{"formula": "dissociative ionization channel Sr(allyl)(g) + e⁻ → Sr⁺(g) + allyl(g) + 2 e⁻", "xc": "CCSD(T)//ωB97X-D3(BJ)", "remark": "not checked against measurements", "0 K thermochemical threshold energy [eV]": 7.18}
{"formula": "gas-phase ion-pair formation e⁻ + Sn(iPr)(NMe2) → Sn(NMe2)⁺ + iPr⁻ + e⁻", "xc": "ωB97M-V//ωB97X-D3(BJ)", "remark": "not checked against measurements", "0 K thermochemical threshold energy [eV]": 8.68}
{"formula": "gas-phase dissociative electron attachment e⁻ + ZnMe(nBu) → ZnMe⁻ + nBu", "xc": "CCSD(T)//ωB97X-D3(BJ)", "remark": "not checked against measurements", "0 K thermochemical threshold energy [eV]": 2.23}
{"formula": "gas-phase dissociative ionization e⁻ + RhCp(CO)(py) → Rh(CO)(py)⁺ + Cp + 2 e⁻", "case": "py: pyridine", "xc": "ωB97M-V//ωB97X-D3(BJ)", "remark": "not checked against measurements; a ground state's spin is unsure", "0 K thermochemical threshold energy [eV]": 9.38}
{"formula": "reaction Rh(PF3)4(g) + e⁻ → Rh(PF3)3(g) + PF3⁺(g) + 2e⁻", "xc": "r2SCAN-D4//ωB97X-D3(BJ)", "remark": "not checked against measurements", "0 K thermochemical threshold energy [eV]": 12.48}
{"formula": "the gas-phase dissociative ionization e⁻ + TiCpBr → TiBr + Cp⁺ + 2 e⁻", "xc": "PBE0-D3(BJ)//ωB97X-D3(BJ)", "remark": "not checked against measurements", "0 K thermochemical threshold energy [eV]": 12.79}
{"formula": "gas-phase dissociative electron attachment e⁻ + B(allyl)Cl2 → B(allyl)Cl⁻ + Cl", "xc": "PBE0-D3(BJ)//ωB97X-D3(BJ)", "remark": "not checked against measurements", "0 K thermochemical threshold energy [eV]": 2.86}
{"formula": "S⁺ fragment ion production via e⁻ + TeS2 → TeS + S⁺ + 2e⁻ in the gas phase", "xc": "PBE0-D3(BJ)//ωB97X-D3(BJ)", "remark": "not checked against measurements", "0 K thermochemical threshold energy [eV]": 12.96}
{"formula": "the gas-phase dissociative electron attachment e⁻ + MoO2Cl(NEtMe) → MoO2Cl + NEtMe⁻", "xc": "PBE0-D3(BJ)//ωB97X-D3(BJ)", "remark": "not checked against measurements", "0 K thermochemical threshold energy [eV]": 3.11}
{"formula": "the gas-phase dissociative electron attachment e⁻ + NiH(dmap) → Ni(dmap)⁻ + H", "case": "dmap: 1-dimethylamino-2-propoxo", "xc": "ωB97M-V//ωB97X-D3(BJ)", "remark": "not checked against measurements; a ground state's spin is unsure", "0 K thermochemical threshold energy [eV]": 2.57}
{"formula": "the gas-phase dissociative electron attachment e⁻ + tBuSH → StBu + H⁻", "case": "parent molecule: tert-butanethiol", "xc": "PBE0-D3(BJ)//ωB97X-D3(BJ)", "remark": "not checked against measurements", "0 K thermochemical threshold energy [eV]": 3.02}
{"formula": "gas-phase dissociative ionization e⁻ + GeMe3I → GeMe2I + CH3⁺ + 2 e⁻", "xc": "ωB97M-V//ωB97X-D3(BJ)", "remark": "not checked against measurements", "0 K thermochemical threshold energy [eV]": 13.07}
{"formula": "gas-phase dissociative electron attachment e⁻ + GaMe(CF3) → Ga(CF3)⁻ + CH3", "xc": "PBE0-D3(BJ)//ωB97X-D3(BJ)", "remark": "not checked against measurements", "0 K thermochemical threshold energy [eV]": 0.71}
{"formula": "gas-phase dissociative ionization e⁻ + CuEt → Cu⁺ + C2H5 + 2 e⁻", "xc": "B2GP-PLYP-D3(BJ)//ωB97X-D3(BJ)", "remark": "not checked against measurements", "0 K thermochemical threshold energy [eV]": 10.02}
{"formula": "the gas-phase dissociative ionization e⁻ + c-C5HF7 → C5F7 (SMILES FC1=[C]C(F)(F)C(F)(F)C1(F)F) + H⁺ + 2 e⁻", "case": "parent molecule: 1,3,3,4,4,5,5-heptafluorocyclopentene", "xc": "r2SCAN-D4//ωB97X-D3(BJ)", "0 K thermochemical threshold energy [eV]": 18.47}
{"formula": "the gas-phase dissociative electron attachment e⁻ + n-Si4H10 → SiH3SiHSiH2SiH3⁻ + H", "case": "parent molecule: tetrasilane", "xc": "r2SCAN-D4//ωB97X-D3(BJ)", "remark": "not checked against measurements", "0 K thermochemical threshold energy [eV]": 1.27}